{"compound": "low-density non-crystalline InGaZnO₄ (mass density 5.53 g/cm³)", "system": "O vacancy (charge +1; the missing O was bonded to 3 In and 1 Ga; nearest metals In at 1.7 Å, Ga at 2.0 Å, In at 2.5 Å, In at 2.5 Å and Zn at 3.3 Å)", "method": "LAK on r2SCAN geometries", "remark": "not checked against measurements; a learned potential made the glass; this form is never the stable one in HSE06", "In, Ga and H hyperfine-induced ESR width (SD of the full spectrum about its centre) [mT]": 183.4, "standard deviation of the full EPR spectrum due to In, Ga and H hyperfine splittings excluding the largest-contributing nucleus [mT]": 31.2, "spin PR (fraction of the ~170-atom supercell)": 0.060}